Calculated properties

ZnGaInO4 (P2/m, No. 10), complex formed by a N dopant on an O site and Ga on the Zn site, row-wise ordering of Ga and Zn, pseudo-Cs defect with charge q = +1 and electron spin S = 1/2, O lattice site with a coordination shell of 2 Ga and 2 Zn at ⟨d⟩ = 2.03 Å | PBEsol on HSE06 geometries | total spin-up minus spin-down population of the Ga atoms: -0.01 electrons | total spin-up minus spin-down population of the In atoms: 0.00 electrons | total spin-up minus spin-down population of the N atoms: 0.73 electrons | total spin-up minus spin-down population of the O atoms: 0.25 electrons | total spin-up minus spin-down population of the Zn atoms: 0.04 electrons
wurtzite GaN (P63mc, No. 186), Ti interstitial defect, charge state +2, S = 1, approximately C_3v symmetry | PBEsol on HSE06 geometries | total spin-up minus spin-down population of the Ga atoms: 0.26 electrons | total spin-up minus spin-down population of the N atoms: 0.44 electrons | total spin-up minus spin-down population of the Ti atoms: 1.30 electrons